Calculations on tricarbonyl(trimethylenemethane)ruthenium adsorbed on a full inhibitor layer of 3-hexyne (bound by hexyne + H* → C6H11*; 2.5 per nm²), less one molecule per cell, on a-HfO2 slab with 6.7 surface OH per nm² (1.19 nm² surface unit cell) with r2SCAN+rVV10 (remark: one patch of a glass that a learned potential made) yield a nearest-neighbour distance from the molecule's C to surface H of 2.38 Å, a z(Ru, precursor) − z(top heavy atom, undisturbed layer) of -0.5 Å and a net charge of the adsorbed molecule by Bader charge analysis of 0.00 e.
Calculations on (cyclopentadienyl)tris(dimethylamido)hafnium adsorbed on a full inhibitor layer of benzenethiol (bound by PhSH + NH2* → C6H5S* + NH3; 3.4 per nm²), less one molecule per cell, on amorphous Si3N4 with 4.3 NH2 and 4.3 NH per nm² (1.16 nm² cell) with r2SCAN+rVV10 (remark: one patch of a glass that a learned potential made; the slab has a lower form) yield a nearest-neighbour distance from the molecule's C to surface H of 2.54 Å, a z(Hf, precursor) − z(top heavy atom, undisturbed layer) of 2.4 Å and a net charge of the adsorbed molecule by Bader charge analysis of 0.01 e.
With r2SCAN+rVV10, we obtain for 1-hexene adsorbed on methylated amorphous SiO2 (a model of SiOCH), with 2.8 Si-CH3 and 1.4 OH per nm² (1.45 nm² cell) (remark: one patch of a glass that a learned potential made; the slab may have a lower form) a nearest-neighbour distance from the molecule's C to surface H of 2.20 Å and a net charge of the adsorbed molecule by Bader charge analysis of 0.03 e.